Computed values

Task: estimate the SevenNet-l3i5+D3(BJ) (machine-learned potential) result for zincblende InP (No. 216) (under biaxial strain of +2.4% in the (001) plane, other dimensions fixed).
Answer: elastic strain energy 13.94 meV/atom and average in-plane stress (tensile positive) 3.395 GPa

Task: estimate the PET-OMat-S (machine-learned potential) result for ordered Sn0.5Ge0.25Si0.25 (No. 25) ((001) biaxial strain, ε = +1%).
Answer: elastic strain energy 1.431 meV/atom and average in-plane stress (tensile positive) 0.793 GPa

Task: estimate the GGA-PBEsol result for rocksalt LuN ((001) biaxial strain, ε = +0.8%).
Answer: elastic strain energy 2.243 meV/atom, average in-plane stress (tensile positive) 3.530 GPa and N(E) within ~0.2 eV of E_F 0.040 states/eV per atom

Q: What does PBE+D3(BJ) give for Nb2O5 (No. 11) (+2.4% axial strain along [100] at fixed cross-section)?
A: The elastic strain energy is 3.458 meV/atom and the axial stress under uniaxial loading (tensile positive) is 3.956 GPa.

Q: What does vdW-DF-cx give for Co3PtGeSi3 (No. 6) (under biaxial strain of +2.4% in the (001) plane, other dimensions fixed) (remark: doubtful: it includes the strain energy of another functional's geometry)?
A: The elastic strain energy is 24.36 meV/atom.

Task: estimate the MACE-MPA-0 (machine-learned potential) result for PbIn2HgMg2 (No. 6) ((010) biaxial strain, ε = -3%).
Answer: elastic strain energy 4.259 meV/atom and average in-plane stress (tensile positive) -0.857 GPa

Task: estimate the r²SCAN result for ZrHfCaBaO6 (No. 82) ((100) biaxial strain, ε = -1%).
Answer: elastic strain energy 3.201 meV/atom and average in-plane stress (tensile positive) -3.604 GPa

Task: estimate the PET-OMat-S (machine-learned potential) result for FeNa2O4 (No. 63) (under biaxial strain of -2.4% in the (001) plane, other dimensions fixed).
Answer: elastic strain energy 4.385 meV/atom and average in-plane stress (tensile positive) -2.122 GPa

Task: estimate the MEAM (force field) result for fluorite-type Al2Pt (No. 225) ((001) biaxial strain, ε = +1%).
Answer: elastic strain energy -1.909 meV/atom and average in-plane stress (tensile positive) -1.174 GPa

Q: What does PET-OMat-S (machine-learned potential) give for ordered W0.5Mo0.5O3 (No. 99) ((001) biaxial strain, ε = -1.2%)?
A: The elastic strain energy is 5.386 meV/atom and the average in-plane stress (tensile positive) is -5.008 GPa.

Task: estimate the SevenNet-0 (machine-learned potential) result for Mo4WAs3P2 (No. 8) ((010) biaxial strain, ε = +2%).
Answer: elastic strain energy 6.542 meV/atom and average in-plane stress (tensile positive) 3.398 GPa

Task: estimate the GGA-PBEsol result for AlInAsSb (No. 160) (under +2.25% shear between [0001] and [11-20]).
Answer: elastic strain energy 1.048 meV/atom and σ_shear 0.526 GPa

Task: estimate the SevenNet-0 (machine-learned potential) result for BeLiAs (No. 129) ((110) biaxial strain, ε = +0.75%).
Answer: elastic strain energy 0.154 meV/atom and average in-plane stress (tensile positive) 0.190 GPa

Q: What does MACE-MPA-0 (machine-learned potential) give for PdAuSn8 (C222) (+1% biaxial strain in the (001) plane)?
A: The elastic strain energy is 1.215 meV/atom and the average in-plane stress (tensile positive) is 0.754 GPa.

Task: estimate the GGA-PBE result for Pd3Nb2S8 (Pbam) (-2.25% biaxial strain in the (001) plane).
Answer: elastic strain energy 3.207 meV/atom and average in-plane stress (tensile positive) -1.124 GPa

Task: estimate the PET-OMAD-S (machine-learned potential) result for Hf2SnZrSi2O12 (No. 5) (-3% [010] uniaxial strain).
Answer: elastic strain energy 2.159 meV/atom and axial stress under uniaxial loading (tensile positive) -1.082 GPa